DFT results

crystal & system & expt. & method & result \\
\hline
cubic BP & -2.4% [111] uniaxial strain & unstrained BP (sphalerite, low-temperature, F-43m): hole mobility = 70 cm²/(V s) (298 K); unstrained BP (zincblende, F-43m): electron mobility = 40 cm²/(V s) (300 K, approximate) & PBEsol on HSE06 bands+SOC & isotropic average of the electron mobility at T = 300 K 733.4 cm²/Vs; electron mobility parallel to the applied stress at 300 K 497.8 cm²/Vs; electron mobility μe at 300 K averaged over directions normal to the stress axis 851.2 cm²/Vs; directionally averaged hole mobility at 300 K 3628 cm²/Vs; μp (∥ stress, 300 K) 7242 cm²/Vs; average μh normal to the stress axis at 300 K 1821 cm²/Vs \\
zinc-blende CdS & 8 GPa & CdS (P63mc) at ambient pressure: hole mobility = 50 cm²/(V s) (300 K, pure); CdS (sphalerite, F-43m) at ambient pressure: electron mobility = 20 cm²/(V s) & PBEsol on HSE06 bands+SOC & isotropic average of the electron mobility at T = 300 K 331.7 cm²/Vs; directionally averaged hole mobility at 300 K 33.76 cm²/Vs \\
beta-CSi & (001)-plane biaxial strain: -2.4% & unstrained CSi (3C, F-43m): electron mobility = 1000 cm²/(V s) (low field), hole mobility = 40 cm²/(V s) (298 K) & PBEsol on HSE06 bands+SOC & isotropic average of the electron mobility at T = 300 K 2466 cm²/Vs; electron mobility μn (avg. in strained plane, T = 300 K) 2123 cm²/Vs; electron mobility perpendicular to the strained plane at 300 K 3151 cm²/Vs; directionally averaged hole mobility at 300 K 271.1 cm²/Vs; average hole mobility in the strained plane at 300 K 289.6 cm²/Vs; out-of-plane hole mobility at 300 K (normal to the strain plane) 234.1 cm²/Vs \\
rutile O2Sn & (001)-plane biaxial strain: -2% & unstrained O2Sn (P42/mnm): electron mobility = 240 cm²/(V s) (approximate) & PBEsol on HSE06 bands+SOC & isotropic average of the electron mobility at T = 300 K 309.9 cm²/Vs; electron mobility μn (avg. in strained plane, T = 300 K) 264.2 cm²/Vs; electron mobility perpendicular to the strained plane at 300 K 401.4 cm²/Vs \\